Task: estimate the PW91 result for the (100) surface plane of ZrPtGe2 [No. 31] (8.2 Å thick film).
Answer: electronic DOS in a window of about ±0.2 eV centered on the Fermi energy 0.525 states/eV per atom

Q: What does GGA-PBEsol give for a (100) slab of WGeSi (roughly 8 Å in thickness, outermost Ge sites occupied by Pt)?
A: The electronic DOS in a window of about ±0.2 eV centered on the Fermi energy is 0.708 states/eV per atom.

Task: estimate the r2SCAN+SOC result for the (11-20) surface plane of WC-type TaC (6.0 Å thick film).
Answer: electronic DOS in a window of about ±0.2 eV centered on the Fermi energy 0.470 states/eV per atom

Q: What does GGA-PBEsol give for the (10-11) surface of hexagonal GeSb2Te4 [R-3m] (3.7 Å film) (remark: doubtful)?
A: The electronic DOS in a window of about ±0.2 eV centered on the Fermi energy is 0.501 states/eV per atom.